- MoCoNiCu in I-4m2, +0.75% shear strain between [110] and [001]: PBE mean distance to the nearest neighbour 2.538 Å, shortest distance from Cu to its first shell of neighbours 2.538 Å, longest distance from Cu to its first shell of neighbours 2.608 Å
- TiWSi4 in Amm2, -3.6% biaxial strain in the (001) plane, other dimensions held: r2SCAN mean distance to the nearest neighbour 2.476 Å, shortest distance from W to its first shell of neighbours 2.534 Å, longest distance from W to its first shell of neighbours 2.690 Å
- GaFeO3 in R3c, on the lattice of InFeO3: r2SCAN mean distance to the nearest neighbour 2.023 Å, mean distance from the Ga site to its 6 nearest neighbours 2.107 Å
- Fe3NiAs4 in Pm, on the lattice of Fe3NiP4: PBEsol mean distance to the nearest neighbour 2.217 Å, mean distance from the As site to its first shell of neighbours 2.332 Å
- Zn3InScO6 in R3m, on the lattice of Zn3InAlO6: r2SCAN mean distance to the nearest neighbour 1.939 Å, mean distance from the Sc site to its 5 nearest neighbours 1.961 Å
- Hf2GeSiO8 in Pm, +4.5% shear strain between [001] and [010]: PBEsol mean distance to the nearest neighbour 1.892 Å, shortest distance from Ge to its first shell of neighbours 1.887 Å, longest distance from Ge to its first shell of neighbours 2.010 Å
- TiWAl6 in C2/m, on the lattice of TiWGa6: PBE mean distance to the nearest neighbour 2.678 Å, mean distance from the Al site to its 12 nearest neighbours 2.812 Å
- CdZn3O4 in P3m1, on the lattice of MgZn3O4: PBEsol mean distance to the nearest neighbour 1.944 Å, mean distance from the Cd site to its 4 nearest neighbours 2.110 Å